Calculated properties

compound; symmetry; method; total moment (4f moments not included) [μB per formula unit]
Pr2Mn2O3Se2; I4/mmm; DFT (r2SCAN); 0.00